- WMoRu5Co (space group Amm2, no. 38), gallium-on-cobalt substitution (Ga(Co)), site fraction 1/4: r²SCAN average DOS within approximately ±0.4 eV of the Fermi level 0.781 states/eV per atom
- Fe2Co (space group I4/mmm, no. 139), manganese-on-cobalt substitution (Mn(Co)), site fraction 1/9: r²SCAN average DOS within approximately ±0.4 eV of the Fermi level 0.407 states/eV per atom, degree of spin polarisation around E_F -31.80 %, maximum site-projected spin moment 2.995 μB
- Ir3S8 (space group R-3, no. 148), chlorine-on-sulfur substitution (Cl(S)) (4-fold site), site fraction 1/24: r²SCAN average DOS within approximately ±0.4 eV of the Fermi level 0.142 states/eV per atom
- Zr4C3O (space group Cmmm, no. 65), neutral oxygen monovacancy (V(O)), 32 atoms per supercell: LDA average DOS within approximately ±0.4 eV of the Fermi level 0.265 states/eV per atom
- Ba2Pt6GaGe (space group R-3m, no. 166), rubidium-on-barium substitution (Rb(Ba)), site fraction 1/6: HSE06 average DOS within approximately ±0.4 eV of the Fermi level 0.295 states/eV per atom
- ordered AlP0.5As0.5 (space group R-3m, no. 166), antimony-on-arsenic substitution (Sb(As)), x_Sb = 5.56%: PBEsol average DOS within approximately ±0.4 eV of the Fermi level 0.298 states/eV per atom
- Mg2AlNb6C3 (space group Cm): r2SCAN+SOC average DOS within approximately ±0.4 eV of the Fermi level 0.421 states/eV per atom, ΔE_mix vs. R3m MgNb2C and R3m AlNb2C 0.841 meV per atom
- ordered Ba0.5Ca0.5Pd5 (space group Pmmm, no. 47), neutral barium self-interstitial (Ba(i)), 24 atoms per supercell: v2-sregTM average DOS within approximately ±0.4 eV of the Fermi level 0.767 states/eV per atom
- ScAu4Zn3 (space group P4/mmm, no. 123): WC average DOS within approximately ±0.4 eV of the Fermi level 0.360 states/eV per atom
- LaPdPb (space group P31m), Mg substituting for Pb, 1 in 9: PBEsol average DOS within approximately ±0.4 eV of the Fermi level 0.481 states/eV per atom
- ordered TaMoS1.5Se2.5 (space group P3m1, no. 156), neutral selenium monovacancy (V(Se)) (site 1 of 5), 48 atoms per supercell: HISS average DOS within approximately ±0.4 eV of the Fermi level 0.314 states/eV per atom
- A15 Nb3Si: r2SCAN+rVV10 average DOS within approximately ±0.4 eV of the Fermi level 1.056 states/eV per atom
- Mg2PdBi (space group P4/mmm, no. 123), neutral antisite palladium on the magnesium sublattice (Pd(Mg)), 32 atoms per supercell: r2SCAN+SOC average DOS within approximately ±0.4 eV of the Fermi level 0.337 states/eV per atom
- SrPt3Si2 (space group P6/mmm, no. 191): SOGGA average DOS within approximately ±0.4 eV of the Fermi level 0.502 states/eV per atom
- MgHf2C (space group R3m), Si substituting for C, 1 in 7: HSE06 average DOS within approximately ±0.4 eV of the Fermi level 0.463 states/eV per atom
- WCo3Ni4 (space group I4/mmm, no. 139), neutral tungsten monovacancy (V(W)), 32 atoms per supercell: optPBE-vdW average DOS within approximately ±0.4 eV of the Fermi level 1.218 states/eV per atom, degree of spin polarisation around E_F -42.30 %, total spin moment m_s of the cell 20.06 μB, maximum site-projected spin moment 1.697 μB
- Hf2Cu3Ga (space group Fmmm, no. 69), neutral hafnium monovacancy (V(Hf)) (next to 8 Cu, 4 Ga and 2 Hf), 36 atoms per supercell: PBEsol average DOS within approximately ±0.4 eV of the Fermi level 0.627 states/eV per atom
- Nb5Pt4Cu (space group P4/mmm, no. 123), neutral antisite platinum on the copper sublattice (Pt(Cu)), 40 atoms per supercell: MS-B86bl average DOS within approximately ±0.4 eV of the Fermi level 0.679 states/eV per atom
- Hf6GaSb2 (space group P-62m, no. 189), lead-on-antimony substitution (Pb(Sb)), site fraction 1/6: r2SCAN+rVV10 average DOS within approximately ±0.4 eV of the Fermi level 0.362 states/eV per atom
- Sr6NbO8 (space group I4/mmm, no. 139): r²SCAN average DOS within approximately ±0.4 eV of the Fermi level 0.439 states/eV per atom
- Cr3CN (space group Cmcm, no. 63), phosphorus-on-nitrogen substitution (P(N)), site fraction 1/6: PBEsol average DOS within approximately ±0.4 eV of the Fermi level 0.857 states/eV per atom
- Ca2MgNi2 (space group C2/m), Mn substituting for Mg, 1 in 7: HSEsol average DOS within approximately ±0.4 eV of the Fermi level 0.344 states/eV per atom, degree of spin polarisation around E_F -1.89 %, total spin moment m_s of the cell 4.865 μB, maximum site-projected spin moment 4.184 μB
- TlSe-type In0.5Ga0.5Se, cadmium-on-gallium substitution (Cd(Ga)), site fraction 1/8: TASK average DOS within approximately ±0.4 eV of the Fermi level 0.203 states/eV per atom
- MoPt2Ag (space group P4/mmm, no. 123), neutral antisite platinum on the molybdenum sublattice (Pt(Mo)), 32 atoms per supercell: r²SCAN average DOS within approximately ±0.4 eV of the Fermi level 0.568 states/eV per atom
- GeTe (space group C2/m, no. 12): LDA average DOS within approximately ±0.4 eV of the Fermi level 0.319 states/eV per atom
- A15 Mo3Sn (space group Pm-3n, no. 223), lanthanum-on-molybdenum substitution (La(Mo)), x_La = 16.7%: LDA average DOS within approximately ±0.4 eV of the Fermi level 0.786 states/eV per atom
- TiMo3Se2Te6 (space group P3m1, no. 156), neutral tellurium monovacancy (V(Te)) (site 3 of 6), 36 atoms per supercell: r2SCAN+rVV10 average DOS within approximately ±0.4 eV of the Fermi level 0.327 states/eV per atom
- Ni2VS4 (space group Imma, no. 74), iron-on-nickel substitution (Fe(Ni)) (4-fold site), site fraction 1/8: PBEsol average DOS within approximately ±0.4 eV of the Fermi level 0.641 states/eV per atom, degree of spin polarisation around E_F 2.97 %, total spin moment m_s of the cell 3.07 μB, maximum site-projected spin moment 1.183 μB
- Ti2TaNbC3 (space group R3m, no. 160), neutral niobium self-interstitial (Nb(i)), 28 atoms per supercell: r2SCAN+SOC (remark: doubtful: the cell, or its vacuum, may be too small for this result) average DOS within approximately ±0.4 eV of the Fermi level 0.377 states/eV per atom
- Ti3Pd2PtGe2Si (space group Amm2, no. 38): r2SCAN-L (remark: doubtful: the average over energy may be far from the value at the Fermi level itself, and can even change the other way) average DOS within approximately ±0.4 eV of the Fermi level 0.651 states/eV per atom
- YGaAl2 (space group P4/mmm, no. 123): r2SCAN+SOC average DOS within approximately ±0.4 eV of the Fermi level 0.317 states/eV per atom
- Zr6CN2 (space group P-31m, no. 162), neutral nitrogen monovacancy (V(N)), 27 atoms per supercell: LDA average DOS within approximately ±0.4 eV of the Fermi level 0.884 states/eV per atom